DFT results

ωB97M-V/SMD//B3LYP-D4 predicts that Si–O bond cleavage in Si(OH)3-OSiH3 (a cluster model of SiO2) by H3PO4 in aqueous solution (1 further explicit water, etchant at 1 mol/L, associative path) (remark: this method missed its lab check) has a G_rel of the product complex (25 °C, reference: infinitely separated reactants) of 28.6 kJ/mol.